Calculated properties

Q: What does HSE06 on r²SCAN geometries give for a Zn atom (neighbours O at 2.02, 2.03 and 2.06 Å; H at 1.63 Å; nearest metal Zn at 2.97 Å; 1.63 Å from the defect) at interstitial H (charge -1; as H on metal; nearest metals Zn at 1.6 Å, Ga at 1.8 Å, In at 3.0 Å, Zn at 3.5 Å and In at 3.5 Å) in a-InGaZnO (In:Ga:Zn = 2:1:2) (remark: such values missed their lab check; a learned potential made the glass; usually not the lowest form at this charge; includes a lasting rearrangement of the glass)?
A: The nuclear quadrupole coupling constant C_Q of ⁶⁷Zn is 15.4 MHz and the asymmetry η<sub>Q</sub> of the quadrupole coupling tensor is 0.64.

Task: estimate the LAK on r²SCAN geometries result for a Zn atom (bonded to 4 O; 2.51 Å from the defect) at interstitial H (charge +1; as a hydroxyl; nearest metals Ga at 2.5 Å, Zn at 2.5 Å, Zn at 2.5 Å, Zn at 2.6 Å and Ga at 3.0 Å) in a-InGaZnO<sub>4</sub> (remark: such values missed their lab check; a learned potential made the glass).
Answer: nuclear quadrupole coupling constant C_Q of ⁶⁷Zn 23.2 MHz